Simulation summary

HfNb2Pd (P4mm) was studied in r²SCAN, where its bandwidth of hyperbolic dispersion equals 0.00 eV and its average interband ε₂ between 800 and 2500 nm equals 56.
NiPd3P2 (Ibam, #72) was studied in r²SCAN, where its bandwidth of hyperbolic dispersion equals 0.00 eV and its average interband ε₂ between 800 and 2500 nm equals 30.
Within r²SCAN, Ca2AgZn3Al4 (P-4m2, #115) is found to have a bandwidth of hyperbolic dispersion of 0.00 eV and an average interband ε₂ between 800 and 2500 nm of 22.
Within r²SCAN, Rh2Ir (I4/mmm, #139) is found to have a bandwidth of hyperbolic dispersion of 0.00 eV and an average interband ε₂ between 800 and 2500 nm of 69.
Within r²SCAN, CaNi2In3 (Cmcm, #63) is found to have a bandwidth of hyperbolic dispersion of 0.00 eV and an average interband ε₂ between 800 and 2500 nm of 32.
Within r²SCAN, Y3AuGa12 (P4/mmm, #123) is found to have a bandwidth of hyperbolic dispersion of 0.00 eV and an average interband ε₂ between 800 and 2500 nm of 61.
Within r²SCAN, Ba2AuZn7 (P-4m2) is found to have a bandwidth of hyperbolic dispersion of 0.00 eV and an average interband ε₂ between 800 and 2500 nm of 41.
La2IrCuGe4 (Amm2, #38) was studied in r²SCAN, where its bandwidth of hyperbolic dispersion equals 0.00 eV and its average interband ε₂ between 800 and 2500 nm equals 38.
Within r²SCAN, CuAu5Zn8 (I-4) is found to have a bandwidth of hyperbolic dispersion of 0.00 eV and an average interband ε₂ between 800 and 2500 nm of 73.
Within r²SCAN, Fe2Al (I4_1/amd, #141) is found to have a bandwidth of hyperbolic dispersion of 0.00 eV and an average interband ε₂ between 800 and 2500 nm of 42.
Ti3P (I-4) was studied in r²SCAN, where its bandwidth of hyperbolic dispersion equals 0.00 eV and its average interband ε₂ between 800 and 2500 nm equals 45.
Within r²SCAN, PdPt5 (Cmmm, #65) is found to have a bandwidth of hyperbolic dispersion of 0.00 eV and an average interband ε₂ between 800 and 2500 nm of 43.
Sc2Pt2Zn3 (C2/m, #12) was studied in r²SCAN, where its bandwidth of hyperbolic dispersion equals 0.00 eV and its average interband ε₂ between 800 and 2500 nm equals 42.
Within r²SCAN, Ca2La2Zn3 (R-3m, #166) is found to have a bandwidth of hyperbolic dispersion of 0.00 eV and an average interband ε₂ between 800 and 2500 nm of 33.
Ba3GaAlGe2 (Imm2, #44) was studied in r²SCAN, where its bandwidth of hyperbolic dispersion equals 0.25 eV and its average interband ε₂ between 800 and 2500 nm equals 9.8.
Within r²SCAN+rVV10, La3AgN (Cmcm, #63) is found to have a bandwidth of hyperbolic dispersion of 0.00 eV and an average interband ε₂ between 800 and 2500 nm of 37.
Within r²SCAN, La2Pt4Si3Sb (P-4m2, #115) is found to have a bandwidth of hyperbolic dispersion of 0.00 eV and an average interband ε₂ between 800 and 2500 nm of 27.
Within r²SCAN, Sr2Au3GaSn4 (P-4m2) is found to have a bandwidth of hyperbolic dispersion of 0.00 eV and an average interband ε₂ between 800 and 2500 nm of 27.
Within r²SCAN, TiTaNb2 (P4/mmm) is found to have a bandwidth of hyperbolic dispersion of 0.00 eV and an average interband ε₂ between 800 and 2500 nm of 46.
Within r²SCAN, Mg2Ni2Sn (C2/c, #15) is found to have a bandwidth of hyperbolic dispersion of 0.00 eV and an average interband ε₂ between 800 and 2500 nm of 37.
Mg2RhPt (P4/mmm, #123) was studied in r²SCAN, where its bandwidth of hyperbolic dispersion equals 0.00 eV and its average interband ε₂ between 800 and 2500 nm equals 37.
CaCu4Al2 (I4/mmm, #139) was studied in r²SCAN, where its bandwidth of hyperbolic dispersion equals 0.00 eV and its average interband ε₂ between 800 and 2500 nm equals 40.
Within r²SCAN, Sr2Mg5As3N2 (I4/mmm, #139) is found to have a bandwidth of hyperbolic dispersion of 0.00 eV and an average interband ε₂ between 800 and 2500 nm of 6.1.
Within r²SCAN, Sc5MgPt4 (P4/mmm, #123) is found to have a bandwidth of hyperbolic dispersion of 0.00 eV and an average interband ε₂ between 800 and 2500 nm of 26.